formula & space group & functional & CBM effective mass [m_0] \\
\hline
Ba2Gd(BO3)2Cl & P21/m & DFT (r2SCAN) & 1.80 \\